rhombohedral Bi3SbS3Te3 (space group R3m); DFT (r2SCAN) (remark: doubtful: the k-points may have missed a band edge, or a crossing of bands); directionally averaged hole effective mass (harmonic mean): 0.458 m_0
trigonal HgZn2S3 (space group P3m1), +1% biaxial strain in (0001), no Poisson relaxation; DFT (LDA); directionally averaged hole effective mass (harmonic mean): 0.289 m_0
CdMg3S3Te (space group P3m1); DFT (r2SCAN); directionally averaged hole effective mass (harmonic mean): 0.496 m_0
HfZrO4 (space group Pmmn), +1% uniaxial strain along [100]; DFT (LDA) (remark: doubtful); directionally averaged hole effective mass (harmonic mean): 1.661 m_0
tetragonal CsLaNb2O7 (space group P4/mmm), +2% strain along [100], no Poisson relaxation; RPBE (remark: doubtful); directionally averaged hole effective mass (harmonic mean): 1.633 m_0
CdMnTe2 (space group Cm), +2.25% shear strain between [100] and [010]; DFT-PBEsol (remark: doubtful: the k-points may have missed a band edge, or a crossing of bands); directionally averaged hole effective mass (harmonic mean): 0.499 m_0
Hf2ZrTiO8 (space group Pmm2); DFT-PBEsol; directionally averaged hole effective mass (harmonic mean): 1.624 m_0
tetragonal MgSnO2 (space group P4mm); DFT (LDA) (remark: doubtful); directionally averaged hole effective mass (harmonic mean): 1.612 m_0
trigonal Ga5InP6 (space group P3m1), lattice fixed to that of Ga5InAs6; DFT-PBEsol; directionally averaged hole effective mass (harmonic mean): 0.145 m_0
Ba2SrWO6 (space group R-3); DFT-PBEsol (remark: doubtful); directionally averaged hole effective mass (harmonic mean): 2.713 m_0
rhombohedral InBN2 (space group R3m); PW91; directionally averaged hole effective mass (harmonic mean): 0.312 m_0
monoclinic HfZr2TiO8 (space group P2), at p = 3 GPa; DFT-PBEsol (remark: doubtful); directionally averaged hole effective mass (harmonic mean): 2.735 m_0